Computed values

| Crystal | Symmetry | System | Method | Remark | Result | measured |
|---|---|---|---|---|---|---|
| Li2TaNbO6 | Amm2 | - | PET-OMat-S (machine-learned potential) | without LO-TO splitting | top optical phonon 863 cm⁻¹ | - |
| scheelite-type MoCaO₄ | #88 | ε_[001] = +1%, uniaxial | DFT (PBEsol) | - | lowest optical phonon at the zone centre (negative if imaginary) 102.1 cm⁻¹; mean electronic relative permittivity 4.056; long-wavelength refractive index (mean over directions) 2.014; birefringence (extraordinary less ordinary index) 0.012 | unstrained MoCaO4 (powellite, I41/a): size of the birefringence 0.011 (at 589 nm); unstrained MoCaO4 (powellite, tetragonal, I41/a): refractive index 1.974 (at 589 nm) |
| PtAl₃Mo₂W₂ | #35 | - | HISS+SOC | - | theoretical band gap 0.00 eV | - |
| Zr₃S₃Se₂Te | #156 | under biaxial strain of -1.6% in the (0001) plane | HSE06+D3(BJ) | - | theoretical band gap 0.00 eV | - |
| tetragonal PdO | P42/mmc | +2% uniaxial strain along [001] | hybrid DFT (HSE06) | - | theoretical smallest direct gap 0.874 eV; energy relative to the unstrained cell 4.014 meV/atom; uniaxial stress, positive in tension 5.088 GPa | unstrained PdO (P42/mmc): optical gap 0.6 eV (298 K, diffuse reflectance) |
| zinc-blende BP | #216 | biaxially strained by -3% in the (110) plane, cell otherwise fixed | hybrid DFT (HSE06) | - | theoretical band gap 1.61 eV | unstrained BP (adamantine, F-43m): band gap 2.0 eV (300 K) |
| LuNaS₂ | #166 | under biaxial strain of -1.5% in the (0001) plane | PET-MAD-S 1.6 (machine-learned potential) | - | energy relative to the unstrained cell 4.030 meV/atom; mean in-plane stress, positive in tension -2.036 GPa | - |
| ZrAlSiN | #186 | lattice parameters set to AlTiSiN values | SCAN+rVV10 | doubtful: the average over energy may be far from the value at the Fermi level itself, and can even change the other way | density of states within about 0.2 eV of the Fermi level 0.506 states/eV per atom | - |
| IrSr₂H₅ | #107 | ε_[001] = +2.4%, uniaxial | DD-RSH-CAM | - | theoretical smallest direct gap 1.691 eV | - |
| InAl5As3P3 | P3m1 | - | hybrid DFT (HSE06) | - | lowest optical phonon at the zone centre (negative if imaginary) 41.18 cm⁻¹ | - |
| Au₄SiP | #166 | - | DFT (PBEsol) | - | elastic constant C33 160.2 GPa; elastic constant C44 23.70 GPa; Drude plasma energy (mean over directions) 6.578 eV; Drude plasma energy (in the basal plane) 6.752 eV; Drude plasma energy (along c) 6.216 eV; resistivity times mean free path, ρλ (mean over directions) 10.23 10⁻¹⁶ Ω m² | - |
| Nb₆GePt | #200 | - | hybrid DFT (HSE06) | - | volume 17.0 Å³ per atom | - |
| SnAg₂CuTe₄ | #121 | - | DFT (r2SCAN) | - | energy of formation -0.14 eV per atom | - |
| InGaAlBP4 | I-4 | - | DFT (PBEsol) | without LO-TO splitting | top optical phonon 623 cm⁻¹ | - |
| GaHg₂AgSe₄ | #121 | - | SevenNet-l3i5 (machine-learned potential) | - | energy of formation -0.34 eV per atom | - |
| Hf2Nb2NiPd | P4mm | - | DFT (LDA) | - | density of states within about 0.4 eV of the Fermi level 0.804 states/eV per atom | - |
| SnRu₃Ti₂ | #164 | - | DFT (r2SCAN) | - | density 9.544 g/cm³; mean distance to the nearest neighbour 2.661 Å; lattice constant a 4.380 Å; lattice constant c 5.422 Å; mean distance from the Ti site to its 8 nearest neighbours 2.681 Å | - |
| VCu₂MgTe₄ | #121 | - | hybrid DFT (HSE06) | - | volume 28.9 Å³ per atom | - |
| Ba2SiSe5 | Cm | - | HISS | - | theoretical smallest direct gap 2.311 eV; hole mass (harmonic mean over directions) 0.792 m_e | - |
| SnPdTe | #216 | - | hybrid DFT (HSE06) | - | lowest optical phonon at the zone centre (negative if imaginary) 98.12 cm⁻¹ | - |
| Sr₂Ba₄Te₃S₃ | #8 | - | PET-OMat-S (machine-learned potential) | - | energy of formation -1.88 eV per atom | - |
| Cd₃LiRbO₄ | #8 | ε_[010] = +0.5%, uniaxial | MACE-MPA-0 (machine-learned potential) | - | energy relative to the unstrained cell 0.084 meV/atom; uniaxial stress, positive in tension 0.326 GPa | - |
| Sc₃Sb₂ | #166 | lattice parameters set to Sc₃Bi₂ values | hybrid DFT (HSE06) | - | theoretical band gap 0.00 eV | - |
| Bi₂Mg₂NaK | #99 | - | hybrid DFT (HSE06) | - | bulk modulus 22 GPa | - |
| Sn₂Pb₂HgTe₅ | #44 | - | LAK | - | theoretical band gap 0.00 eV | - |
| YRbS₂ | #164 | - | WC | - | energy of formation -1.90 eV per atom | - |
| Al₅P₄Sb | #8 | - | hybrid DFT (HSE06) | - | theoretical band gap 1.28 eV | - |
| LaZrCu2Sb2 | P-3m1 | - | AM05 | - | energy of formation -0.62 eV per atom | - |
| NbMoGe2 | Imm2 | - | hybrid DFT (HSE06) | - | volume 16.7 Å³ per atom | - |
| InNaO₂ | #166 | - | PET-OMAD-S (machine-learned potential) | - | bulk modulus 93 GPa | - |
| NbCaBa₂O₆ | #12 | -4.5% strain along the [100] axis, no transverse cell relaxation | DFT (PBEsol) | - | density of states within about 0.2 eV of the Fermi level 0.956 states/eV per atom; energy relative to the unstrained cell 19.33 meV/atom; uniaxial stress, positive in tension -9.682 GPa | - |
| Al₃In₂N₅ | #160 | under biaxial strain of -1% in the (0001) plane | SevenNet-0+D3(BJ) (machine-learned potential) | - | volume 12.3 Å³ per atom | - |